Calculated properties

With r²SCAN+rVV10, we obtain for Ag4P3 (P-1) a density of 6.85 g/cm³, an energy above competing phases of 43 meV/atom, a cohesive energy of 3.31 eV/atom and a states at Fermi level of 0.12 per eV per atom.
Calculations on CrAl₁₅C₁₂ (R3m) with DFT (PBEsol) yield an energy of formation of -0.01 eV/atom.
With DFT (r2SCAN), we obtain for Be₂Al₂O₅ (C2/c) a net moment of 0.00 μB/atom.
With hybrid DFT (HSE06), we obtain for phosphorus pentoxide (P₂O₅) (P2₁/m) a computed band gap of 7.06 eV. In the lab, P2O5 (amorphous) shows an optical gap of 8.6 eV (UV absorption edge).